zinc-blende Ge₀.₅Si₀.₅, bromine substituting for germanium, ordered structure, +1 charge state, electron-phonon scattering neglected by HSE06 (partly with r2SCAN force constants) + T-matrix and Boltzmann transport (remark: the same calculation in r2SCAN missed its lab check on dopants that give free carriers; rough, as its electronic state depends on the k-points; the real, disordered material conducts heat much less well; rough, as an atom is too loosely held to be harmonic) -> defect concentration giving Δκ_L/κ_L,0 = −10% at 300 K 8.9e+17 cm⁻³, defect concentration giving Δκ_L/κ_L,0 = −50% at 300 K 2e+19 cm⁻³
RhSi (rhodium monosilicide) (space group Pnma, orthorhombic), platinum substituting for silicon by PBEsol + defect scattering theory (remark: not checked against measurements; only the initial slope, as a whole at.% may add far less) -> direction-averaged residual resistivity per atomic percent in the dilute limit 282 μΩ cm per at.%
the gas-phase dissociative ionization e⁻ + ZnMeEt → ZnEt + CH3⁺ + 2 e⁻ by B2GP-PLYP-D3(BJ)//ωB97X-D3(BJ) (remark: not checked against measurements) -> thermodynamic threshold energy at 0 K 12.78 eV
Mo_Zr substitutional defect in amorphous Zr₄₁Si₁₁N₄₈, averaged over sites by PBEsol on r2SCAN geometries (remark: not checked against measurements; a learned potential made the glass; sites were chosen for an easy hop of the host's atom) -> attractive interaction energy with a neighbouring Zr vacancy (negative if repulsive) 0.01 eV, barrier to jump into a neighbouring Zr vacancy 1.81 eV, activation energy of the vacancy hop relative to that of Zr itself (difference in barriers minus vacancy binding) -0.41 eV
Pb-doped monoclinic ZrO₂ (P21/c) with Pb on 9.38% of cation sites and charge-compensating vacancies on 4.69% of O sites, no applied stress, one SQS realization with cell contents Zr₂₉Pb₃O₆₁ by r2SCAN+rVV10 -> average Bader charge of Pb 1.36 e, average Bader charge of Zr 2.67 e, average Bader charge of O -1.34 e
pristine W(110), O atom (in C8H10O2Ru; bonded to C, and to 2 W of the surface) of the adsorbed product of the step Ru(dmbd)(CO)3 → Ru(dmbd)(CO)2* + CO* (dmbd = 2,3-dimethylbutadiene), at a coverage of 0.88/nm² by PBEsol ΔSCF on r2SCAN+rVV10 geometries (remark: not checked against measurements; the product may have lower forms) -> O 1s core-level shift relative to O bonded to C in gas-phase Ru(dmbd)(CO)₃, with the work function of the adsorbate-free surface added -2.60 eV
Ge dangling bond back-bonded to two Ge and one O near the GeO₂/Ge(001) interface, 0.9 Å into the Ge from interface 1, total charge 0, reaction: Ge• + H2 → Ge-H + H by HISS (remark: one path at one site in one model; the released atom ends up bonded, not free; not checked against measurements) -> energy of the initial state with respect to the neutral dangling bond plus free H₂ 0.35 eV, relative energy of the transition state (zero: separated neutral dangling bond and H₂ gas molecule) 1.65 eV, ΔE(∞), reactants and products each at infinite separation 1.45 eV
Cu₂O(100) surface bearing 5.6 bridging OH groups per nm², representing the native oxide of copper, reaction C5H7O2* + H2 → Hacac + H* at a full inhibitor layer of acetylacetone (enol) (bound by Hacac + OH* → C5H7O2* + H2O; 2.8 per nm²), supercell area of 1.43 nm² by HSE06-D3(BJ)//r2SCAN+rVV10 (remark: r2SCAN+rVV10 missed its lab check on layers' densities and losses) -> final-state energy with products adsorbed, relative to reactants at infinite separation -0.15 eV, reaction energy from the separated reactants to the separated products 0.48 eV, by-product desorption energy 0.63 eV
Mg-Ti co-doped wurtzite GaN with 12.5% Mg and 12.5% Ti on the cation sites, single-domain, fully relaxed Ga₃₆Mg₆Ti₆N₄₈ supercell, one special quasi-random structure by r2SCAN+rVV10 (remark: not checked against measurements) -> stiffness tensor element c11 316 GPa, stiffness tensor element c12 135 GPa, stiffness tensor element c13 108 GPa, stiffness tensor element c33 310 GPa, stiffness tensor element c44 84 GPa
amorphous In-Ga-Zn-O (In:Ga:Zn = 3:1:1), O atom (of a hydroxyl; neighbours In at 2.18 Å (which has 6 O), In at 2.30 Å (6 O), In at 2.42 Å (5 O); H at 0.972 Å; 0.97 Å from the defect) at interstitial H (charge -1; as a hydroxyl; nearest metals In at 2.7 Å, In at 2.8 Å, In at 2.9 Å, In at 3.0 Å and Zn at 3.1 Å) by HSE06 on r2SCAN geometries (remark: such values missed their lab check; a learned potential made the glass; metals trap two of the electrons, and in HSE06 such forms are almost never as stable as charge +1; includes a lasting rearrangement of the glass) -> electric quadrupole coupling constant C_Q of the O-17 nucleus -6.75 MHz, η_Q 0.27
a-SiO₂ slab with 4.1 surface OH per nm², reaction O-H* + RuO4 → O-RuO3(OH)* at a full inhibitor layer of (dimethylamino)trimethylsilane (bound by SiMe3(NMe2) + H* → SiC3H9* + C2H7N; 2.8 per nm²), less one molecule per cell,, supercell area of 1.45 nm² by r2SCAN+rVV10 (remark: not checked against measurements; one patch of a glass that a learned potential made; the slab has a lower form) -> transition-state level, with the zero of energy at the separated reactants 0.98 eV, activation energy from the adsorbed state 1.47 eV, change in transition-state energy on inhibition, inhibited minus uninhibited, most favourable site on each surface 0.34 eV, final-state energy with products adsorbed, relative to reactants at infinite separation 0.64 eV
gas-phase silylation reaction Pt(CH₃)₂(CO)₂ + SiH₄ → Pt(SiH₃)(CH₃)(CO)₂ + CH₄ by transition-state theory with Eckart tunneling on ωB97M-V//ωB97X-D3(BJ) (remark: not checked against measurements) -> log10 k at 100 °C (high-pressure limit, k in cm³ molecule⁻¹ s⁻¹) -27.0, log10 k at 200 °C (high-pressure limit, k in cm³ molecule⁻¹ s⁻¹) -24.1, log10 k at 300 °C (high-pressure limit, k in cm³ molecule⁻¹ s⁻¹) -22.3, log10 k at 400 °C (high-pressure limit, k in cm³ molecule⁻¹ s⁻¹) -20.9
Si-doped InGaZnO₄ (R3m, 4% of In sites, 4.9×10²⁰ cm⁻³), crystal with separate Ga and Zn layers, neutral dopants in a periodic supercell, undoped r2SCAN lattice parameters, without SOC by TASK on r2SCAN geometries (remark: not checked against measurements) -> rigid-band E_F − E_CBM of the pure host at equal electron concentration 0.714 eV, rigid-band density of states at the Fermi level of the undoped host at the same electron concentration 1.2e+21 per eV per cm³
InAs (indium(III) arsenide), cobalt substituting for indium by r2SCAN+rVV10 -> Bader charge on Co for defect charge state q = 0 0.56 e, Bader charge on Co for defect charge state q = -1 0.58 e
pristine Ir(111), F atom (in F3S; bonded to S; one of 3 alike) of reacted SF4 (split into F3S (on Ir) and F (on Ir)), at a coverage of 0.98/nm² by PBEsol ΔSCF on r2SCAN+rVV10 geometries (remark: its lab check passed, but had no case like this; other products may be lower) -> binding energy of the F 1s photoemission line (zero at the Fermi level, calibrated using one measured line) 684.18 eV
amorphous In-Zn oxide (In:Zn = 5:1), O atom (bonded to 3 In and 1 Zn; to 3 In without the defect; 2.71 Å from the defect) at interstitial H (charge -1; as H on metal; nearest metals In at 1.9 Å, In at 2.0 Å, In at 2.7 Å, In at 2.9 Å and In at 3.4 Å) by HSE06 on r2SCAN geometries (remark: such values missed their lab check; a learned potential made the glass; usually not the lowest form at this charge; includes a lasting rearrangement of the glass) -> electric quadrupole coupling constant C_Q of the O-17 nucleus 3.58 MHz